LaMgAgSn₂ (I-4m2) was studied in r²SCAN, where its ħω_p (intraband, unscreened) equals 3.59 eV, its lowest unscreened intraband plasma energy over electric-field directions equals 3.08 eV, its energy of the lowest plasmon mode equals 12.31 eV, its total solar absorptance of an opaque surface equals 47 %, its visible transmittance T_vis at a film thickness of 10 nm equals 24 % and its width of the photon-energy range with hyperbolic dispersion equals 0.00 eV.
LaMg3 (P63/mmc) was studied in r²SCAN, where its ħω_p (intraband, unscreened) equals 2.53 eV, its lowest unscreened intraband plasma energy over electric-field directions equals 2.36 eV, its energy of the lowest plasmon mode equals 10.73 eV, its −Re(ε)/Im(ε) at a wavelength of 633 nm equals 0.45, its total solar absorptance of an opaque surface equals 38 % and its visible transmittance T_vis at a film thickness of 10 nm equals 27 %.
Within r²SCAN, Mg₅Rh₂ (P6₃/mmc) is found to have a ħω_p (intraband, unscreened) of 3.94 eV, a lowest unscreened intraband plasma energy over electric-field directions of 3.12 eV, an energy of the lowest plasmon mode of 12.42 eV, a −Re(ε)/Im(ε) at a wavelength of 633 nm of 0.46, a total solar absorptance of an opaque surface of 34 % and a visible transmittance T_vis at a film thickness of 10 nm of 29 %.
SrSn (Pnma) was studied in r²SCAN, where its ħω_p (intraband, unscreened) equals 2.06 eV, its lowest unscreened intraband plasma energy over electric-field directions equals 1.61 eV, its energy of the lowest plasmon mode equals 11.25 eV, its total solar absorptance of an opaque surface equals 59 %, its visible transmittance T_vis at a film thickness of 10 nm equals 24 % and its width of the photon-energy range with hyperbolic dispersion equals 0.00 eV.